O/Ru(0001) at θ = 1/4 ML, hcp hollow sites, (2×2), band of the Ru-O stretch of O bonded to Hf and three Ru (3 modes per cell) at the reacting site after the step Hf(NMe2)4 → Hf(NMe2)3* + NMe2*, 1.0 nm² surface cell; r2SCAN+rVV10 (remark: the product may have lower forms); mean length of the stretching bonds 2.095 Å; Cartesian force constant between the bond's two atoms (along the bond) 6.5 eV/Å²; share of the named motion in the band 47 %
hydroxylated wurtzite ZnO(0001) surface at a bridging OH coverage of 5.6 nm⁻², band of the Hf-Cl stretch of Cl bonded to Hf (one mode per cell) at the reacting site after the step O-H* + HfCl4 → O-HfCl3* + HCl, 1.1 nm² surface cell; r2SCAN+rVV10 (remark: the slab has an unscreened polarization field; the product may have lower forms); mean length of the stretching bonds 2.354 Å; Cartesian force constant between the bond's two atoms (along the bond) 14.0 eV/Å²
α-cristobalite SiO2(101) with 4.9 single silanols per nm², band of the Si-O stretch of OH bonded to Ru and Si (one mode per cell) at the reacting site after the step O-Ru(C5H5)* + HCOOH → O-Ru(O2CH)* + CpH (earlier: RuCp2 binds at O-H and loses Cp as CpH), 1.6 nm² cell; DFT (PBEsol) (remark: the product may have lower forms); mean length of the stretching bonds 1.693 Å
β-Si₃N₄(0001) functionalized with OH at 6.0/nm² and NH at 6.0/nm², band of the symmetric Hf-N stretch of N bonded to two C and Hf (mixed with the rock of CH3 bonded to N; symmetric N-C stretch of CH3 bonded to N; one mode per cell) at the reacting site after the step O-H* + Hf(NMe2)4 → O-Hf(NMe2)3* + HNMe2, 1.5 nm² surface cell; r2SCAN+rVV10 (remark: the product may have lower forms); mean length of the stretching bonds 2.013 Å; Cartesian force constant between the bond's two atoms (along the bond) 19.9 eV/Å²
hydroxylated hexagonal La₂O₃(0001) at a coverage of 10.0 OH per nm², band of the O-H stretch of OH bonded to two La (one mode per cell) at the reacting site after the step O-H* + HfCl4 → O-HfCl3* + HCl, 1.2 nm² surface cell; DFT (PBEsol) (remark: one of several forms of this termination; the product may have lower forms); mean length of the stretching bonds 0.971 Å
Mo(110) (clean), band of the Mo-F stretch of F bonded to Mo and W (4 modes per cell) at the reacting site before the step WF5* → WF4* + F* (earlier: WF6 dissociates at its bond to F), 1.1 nm² surface cell; r2SCAN+rVV10; mean length of the stretching bonds 2.208 Å; Cartesian force constant between the bond's two atoms (along the bond) 4.0 eV/Å²; share of the named motion in the band 77 %
Ir(111) (clean), band of the C-H stretch of CH3 bonded to O (the 2nd highest in wavenumber of 3 such; one mode per cell) at the reacting site before the step OMe* + H* → MeOH (earlier: MeOH dissociates at a bond to H), 1.0 nm² surface cell; r2SCAN+rVV10; mean length of the stretching bonds 1.109 Å; Cartesian force constant between the bond's two atoms (along the bond) 24.8 eV/Å²
AlN(10-10), with one OH on each top Al and one H on each top N, band of the Al-O stretch of OH bonded to Al (2 modes per cell) at the reacting site after the step O-H* + HfCl4 → O-HfCl3* + HCl, 0.9 nm² cell; r2SCAN+rVV10 (remark: the product may have lower forms); mean length of the stretching bonds 1.722 Å; Cartesian force constant between the bond's two atoms (along the bond) 20.7 eV/Å²
OH/H-terminated Si(100)-(2×1) (one of each per dimer, all OH on the same side of the dimer row), band of the Mo-O stretch of O bonded to Mo and Si (mixed with the Si-O stretch of O bonded to Mo and Si; one mode per cell) at the reacting site before the step O-H* + O-MoO2Cl* → (O)2MoO2* + HCl (earlier: MoO2Cl2 binds at O-H and loses Cl as HCl), 1.2 nm² surface cell; rev-vdW-DF2; mean length of the stretching bonds 1.842 Å
GaAs(110) surface with each top-layer Ga capped by one OH and each top-layer As by one H, band of the Ga-O stretch of OH bonded to Ga (3 modes per cell) at the reacting site after the step O-H* + SiMe3(NMe2) → O-SiMe3* + HNMe2, 1.4 nm² surface cell; rev-vdW-DF2 (remark: the product may have lower forms); mean length of the stretching bonds 1.839 Å
bare W(110), band of the symmetric Mo-C stretch of C bonded to Mo and O (one mode per cell) at the reacting site after the step Mo(CO)6 → Mo(CO)5* + CO*, 1.1 nm² cell; DFT (PBEsol) (remark: the product may have lower forms); mean length of the stretching bonds 2.017 Å
Cu(111) (clean), band of the Mo-Cl stretch of Cl bonded to Mo (one mode per cell) at the reacting site after the step MoO2Cl2 → MoO2Cl* + Cl*, 0.9 nm² surface cell; rev-vdW-DF2 (remark: the product may have lower forms); mean length of the stretching bonds 2.265 Å
hydroxylated bixbyite Y2O3(111), with 3.1 bridging OH per nm², band of the symmetric Mo-O stretch of O bonded to Mo and Y (one mode per cell) at the reacting site after the step O-H* + MoO2Cl2 → O-MoO2Cl* + HCl, 1.9 nm² cell; r2SCAN+rVV10 (remark: the product may have lower forms); mean length of the stretching bonds 1.727 Å; Cartesian force constant between the bond's two atoms (along the bond) 41.6 eV/Å²
(001) facet of monoclinic HfO₂ hydroxylated to 7.6 bridging OH sites per nm², band of the Mo-O stretch of O bonded to Hf and Mo (one mode per cell) at the reacting site after the step O-H* + MoO2Cl2 → O-MoO2Cl* + HCl, 1.1 nm² surface cell; DFT (PBEsol) (remark: the product may have lower forms); mean length of the stretching bonds 1.755 Å
amorphous InGaZnO₄ with 6.9 OH/nm², band of the Ga-O stretch of OH bonded to Ga (the lower in wavenumber of 2 such; one mode per cell) at the reacting site before the step O-H* + Si(OEt)4 → O-Si(OEt)3* + EtOH, 1.2 nm² surface cell; r2SCAN+rVV10 (remark: one small patch, and a learned potential made the glass); mean length of the stretching bonds 1.824 Å; Cartesian force constant between the bond's two atoms (along the bond) 16.5 eV/Å²
bare anatase TiO₂(101) surface, band of the antisymmetric Mo-O stretch of O bonded to Mo and Ti (one mode per cell) at the reacting site after the step MoO2Cl* → MoO2* + Cl* (earlier: MoO2Cl2 dissociates at its bond to Cl), 1.2 nm² surface cell; rev-vdW-DF2 (remark: the product may have lower forms); mean length of the stretching bonds 1.809 Å
adsorbate-free Ge(100) with tilted dimers in a p(2×2) arrangement, band of the C-C stretch of CH3 bonded to C (mixed with the N-C stretch of CH2 bonded to C and N; the 3rd highest in wavenumber of 3 such; one mode per cell) at the reacting site after the step Hf(NEtMe)4 → Hf(NEtMe)3* + NEtMe*, 1.3 nm² surface cell; DFT (PBEsol) (remark: another conformer than in r2SCAN+rVV10; the product may have lower forms); mean length of the stretching bonds 1.522 Å
bare Rh(111), band of the antisymmetric N-H stretch of NH2 bonded to N and Rh (one mode per cell) at the reacting site after the step N2H4 → NHNH2* + H* (N2H4 dissociates at a bond to H), 1.0 nm² cell; r2SCAN+rVV10 (remark: the product may have lower forms); mean length of the stretching bonds 1.020 Å; Cartesian force constant between the bond's two atoms (along the bond) 38.6 eV/Å²
GaN(101̄0) surface with each top-layer Ga capped by one NH₂ and each top-layer N by one H, band of the N-H stretch of weakly hydrogen-bonded NH bonded to three Ga (one mode per cell) at the reacting site before the step N-H* + HfCl4 → N-HfCl3* + HCl, 1.0 nm² surface cell; DFT (PBEsol); mean length of the stretching bonds 1.040 Å
fully OH-covered Si-face 4H-SiC(0001) surface (one OH on each surface Si), band of the O-H stretch of weakly hydrogen-bonded OH bonded to Si (6 modes per cell) at the reacting site after the step O-H* + MoO2Cl2 → O-MoO2Cl* + HCl, 1.0 nm² surface cell; DFT (PBEsol) (remark: an idealized termination; the product may have lower forms); mean length of the stretching bonds 0.984 Å